Q: What does HSE06 at r2SCAN's lattice give for a complex of Al at the Ge position and the H interstitial in α-quartz germanium oxide in P3<sub>1</sub>21, No. 152 (charge state 0, C1 symmetry)?
A: The d(H–O) at the defect is 0.979 Å, the H···A distance (A = nearest acceptor faced by the defect H, here O) is 2.102 Å and the mean separation of the defect's aluminum atom from 3 neighbouring oxygen atoms is 1.714 Å.